Simulation summary

* (20-21) Al5C3N surface [P6_3mc]: DFT (r2SCAN) (remark: may be polar) surface energy 1.9 J/m2